crystal & symmetry & case & functional & remark & result \\
\hline
WRh$_{2}$Co (010) surface & Ama2, no. 40 & 9.2 Å thick & DFT (PBEsol) & - & work function 4.9 eV \\
Ca$_{2}$GaGeAs & P2$_{1}$/m, no. 11 & - & HSE12 & - & theoretical band gap 0.4 eV \\
AlB2-type NbB2 & P6/mmm & P substituting for B, 1 in 16 & hybrid DFT (HSE06) & - & density of states within about 0.4 eV of the Fermi level 0.323 states/eV per atom \\
Ga$_{2}$Al$_{2}$As$_{3}$Sb & Cm, no. 8 & Ge on the Sb site (site 2 of 2), 1/6 substitution & DFT (r2SCAN) & - & lattice constant a 7.043 Å; lattice constant b 4.068 Å; lattice constant c 26.93 Å; mean distance from the doped site to its 4 nearest neighbours 2.420 Å; change in volume per atom -1.130 % \\
WRh$_{3}$ (001) surface & Pmmn, no. 59 & 14.2 Å thick & vdW-DF-cx & - & density of states within about 0.2 eV of the Fermi level 1.028 states/eV per atom \\
MgBeZn$_{2}$Te$_{4}$ (11-20) surface & P3m1, no. 156 & 4.2 Å thick & DFT (r2SCAN) & - & ionization energy 6.0 eV \\
B2 ScIr (110) surface & - & 11.3 Å thick & HISS & doubtful: it includes the strain energy of another functional's geometry & surface energy 2.3 J/m2 \\
HfRhCoIn & I-4m2 & Fe substituting for Rh, 1 in 8 & DFT (PBEsol) & doubtful & substitution energy 1.2 eV \\